According to r2SCAN, a (0 0 1) slab of kyanite-type Al2GeO5 (space group No. 2) has a surface energy of 1.20 J/m2.
According to r2SCAN, a (2 1 0) slab of Ca3SnS4 (space group No. 221) has a surface energy of 0.62 J/m2.
According to r2SCAN, a (01-15) slab of Sr8O7(O2) (space group No. 166) has a surface energy of 0.85 J/m2.
According to PBEsol, a (0 0 1) slab of LaRuIrSi2 (space group No. 119) has a surface energy of 1.51 J/m2.
According to r2SCAN, a (0 1 2) slab of La7Sc8ThO24 (space group No. 2) has a surface energy of 1.19 J/m2.
At the r2SCAN level, a (2 0 3) slab of Li6MgTe4 (space group No. 115) shows a surface energy of 0.35 J/m2.
According to r2SCAN, a (1 0 0) slab of EuAg3MgIr3(SO4)8 (space group No. 12) has a surface energy of 0.51 J/m2.
According to r2SCAN, a (10-14) slab of Ba3Sn2Te6 (space group No. 167) has a surface energy of 0.29 J/m2.